| Compound | Space group | System | Functional | CBM effective mass [m0] |
|---|---|---|---|---|
| B3PSb2 | P3m1 | biaxially strained by -1% in the (0001) plane | DFT-PBEsol | 0.33 |
| AlInO3 | R32 | - | DFT-r2SCAN | 0.29 |